ordered YCI0.5Br0.5 (Cm, monoclinic), ultrathin sheet, 1L nanosheet / LDA / average DOS within approximately ±0.2 eV of the Fermi level 0.295 states/eV per atom
Al (aluminium), (0001) thin film, thickness ≈ 12 Å, Fe substituted for the outermost Al / PBEsol / average DOS within approximately ±0.2 eV of the Fermi level 1.139 states/eV per atom / spin polarization near the Fermi level -57.15 % / maximum local spin moment 2.632 μB
TiS2 (P-3m1), sheet, 3 layers / PBE+D3(BJ) (remark: doubtful) / average DOS within approximately ±0.2 eV of the Fermi level 0.146 states/eV per atom
Ta2Nb2CN3 (C2/m, monoclinic), (010) slab, d_slab = 6.0 Å / PBE / average DOS within approximately ±0.2 eV of the Fermi level 0.595 states/eV per atom
L11 PtAg, (11-20) slab, d_slab = 8.3 Å / PBEsol (remark: doubtful) / average DOS within approximately ±0.2 eV of the Fermi level 0.689 states/eV per atom
NiAl2 (Immm, orthorhombic), (001) slab, d_slab = 12.0 Å / PBE / average DOS within approximately ±0.2 eV of the Fermi level 0.528 states/eV per atom
Co3Pd (Imm2, orthorhombic), (100) slab, d_slab = 6.4 Å / PBE / average DOS within approximately ±0.2 eV of the Fermi level 1.208 states/eV per atom / spin polarization near the Fermi level -73.52 % / maximum local spin moment 2.026 μB
Cu3Ni (Pm-3m, cubic), (111) slab, d_slab = 6.1 Å / WC (remark: doubtful) / average DOS within approximately ±0.2 eV of the Fermi level 0.479 states/eV per atom
Hf2TiC3 (I4/mmm, tetragonal), (001) slab, d_slab = 13.5 Å / r2SCAN / average DOS within approximately ±0.2 eV of the Fermi level 0.131 states/eV per atom
CdI2-type platinum(IV) selenide / SCAN / average DOS within approximately ±0.2 eV of the Fermi level 0.163 states/eV per atom / average electron speed at the Fermi level 4.518 10⁵ m/s
Li2ZnGe (F-43m, cubic), (110) slab, d_slab = 10.8 Å / PBEsol / average DOS within approximately ±0.2 eV of the Fermi level 0.153 states/eV per atom
Cu3Au-type NaPb3, (111) slab, d_slab = 8.4 Å / PBEsol / average DOS within approximately ±0.2 eV of the Fermi level 0.320 states/eV per atom
FeCo (P-6m2), (11-20) surface, 8.5 Å film / PBE (remark: doubtful) / average DOS within approximately ±0.2 eV of the Fermi level 2.321 states/eV per atom
MnP-type nickel monosilicide (Pnma, orthorhombic), (001) slab, d_slab = 8.3 Å / PBE / average DOS within approximately ±0.2 eV of the Fermi level 0.480 states/eV per atom
orthorhombic tungsten diphosphide, (010) slab, d_slab = 5.6 Å / rev-vdW-DF2 / average DOS within approximately ±0.2 eV of the Fermi level 0.786 states/eV per atom
Ru2Al3 (I4/mmm, tetragonal), (001) slab, d_slab = 14.2 Å / PBE (remark: doubtful) / average DOS within approximately ±0.2 eV of the Fermi level 0.202 states/eV per atom
Ag (R-3m), (0001) surface, 14.0 Å film / SCC-DFTB (tight binding) / average DOS within approximately ±0.2 eV of the Fermi level 0.357 states/eV per atom
TiC (titanium(IV) carbide) (P63/mmc, hexagonal) / PBE / average DOS within approximately ±0.2 eV of the Fermi level 0.128 states/eV per atom
MoAlB MAB phase (Cmcm), (001) surface, 7.7 Å film / LDA / average DOS within approximately ±0.2 eV of the Fermi level 0.505 states/eV per atom
OsPtO4 (Cmmm, orthorhombic), (010) slab, d_slab = 6.4 Å / PBE / average DOS within approximately ±0.2 eV of the Fermi level 0.523 states/eV per atom
Cu2As (P4/nmm, tetragonal), (100) slab, d_slab = 5.6 Å / PBEsol / average DOS within approximately ±0.2 eV of the Fermi level 0.510 states/eV per atom
Te (tellurium) (Cmmm, orthorhombic), (100) slab, d_slab = 6.8 Å / optB88-vdW (remark: doubtful) / average DOS within approximately ±0.2 eV of the Fermi level 0.346 states/eV per atom
C16 Zr2Ni (I4/mcm), (101) surface, 10.0 Å film / r2SCAN / average DOS within approximately ±0.2 eV of the Fermi level 1.048 states/eV per atom
NaCl-type neodymium(II) oxide / PBE (remark: doubtful) / average DOS within approximately ±0.2 eV of the Fermi level 1.351 states/eV per atom / spin polarization near the Fermi level 80.63 %